Simulation summary

[r2SCAN] Cd2Al3InO8 (R-3m): incompressibility = 176 GPa
[HSE06] TaSn2 (I4/mcm), (101) slab, d_slab = 6.5 Å (remark: doubtful: it includes the strain energy of another functional's geometry): surface energy per unit area = 1.12 J m-2
[r2SCAN] SnPtS3Te (Cm), neutral antisite tellurium on the tin sublattice (Te_Sn) (site 2 of 2), calculated in a cell of 24 atoms: mean density of states in a window of roughly ±0.4 eV centred on EF = 0.123 states/eV per atom
[HSE06] Ag4Cu (Cmcm), (100) surface, 7.9 Å film: calculated Eg = 0.00 eV
[BLYP] NbCo2Ga (Fm-3m): mean density of states in a window of roughly ±0.2 eV centred on EF = 0.426 states/eV per atom, average vF = 2.750 10⁵ m/s, spin polarization ratio near the Fermi energy = 21.96 %, largest on-site spin moment = 0.924 μB
[LDA] TaRhNi4 (F-43m): mean density of states in a window of roughly ±0.4 eV centred on EF = 1.174 states/eV per atom
[r2SCAN-L] YRhAuAg (Pmmm) (remark: doubtful): mean density of states in a window of roughly ±0.4 eV centred on EF = 0.233 states/eV per atom
[PBEsol] Ti5Tl3 (Cmmm): formation energy = 0.02 eV per atom
[HSE06+D3(BJ)] W3S4Te2 (Cm), molybdenum incorporated on the tungsten sublattice (Mo_W) (next to 5 S and 1 Te), 1-in-9 replacement: calculated largest gap near EF = 1.309 eV, calculated E_gap (HOMO-LUMO) = 1.309 eV
[HSE06] Sc2InN3 (Cmcm), (001) slab, d_slab = 9.1 Å: surface energy per unit area = 1.11 J m-2
[HSE06] H2MnOCl2 (Pnma), (100) surface, 4.4 Å film: slab thickness between the outermost nuclei = 5.305 Å, minimum nearest-neighbour distance = 0.958 Å
[HSE06] SnGeSi4 (I-4m2), Sb substituting for Sn, 1 in 5: calculated largest gap near EF = 0.814 eV, calculated E_gap (HOMO-LUMO) = 0.000 eV
[optPBE-vdW] YScCu2Ga2 (P-3m1), Zr substituting for Sc, 1 in 6: mean density of states in a window of roughly ±0.4 eV centred on EF = 0.595 states/eV per atom
[PBEsol] TaWS3Se, sheet: mean density of states in a window of roughly ±0.4 eV centred on EF = 0.425 states/eV per atom
[r2SCAN] Cd3ZnS3Te (Cm), magnesium incorporated on the zinc sublattice (Mg_Zn), 1-in-4 replacement: lattice parameter along the a axis = 15.61 Å, b-axis lattice constant = 4.194 Å, lattice constant c = 7.248 Å, average bond length at the dopant site (4 nearest neighbors) = 2.563 Å, relative change in mean atomic volume = 0.873 %
[PET-MAD-S 1.6 (machine-learned potential)] Sn5Ge3Si4 (P3m1), neutral antisite germanium on the silicon sublattice (Ge_Si) (site 1 of 4), relative to the pure elements, supercell of 36 atoms: formation energy = -0.18 eV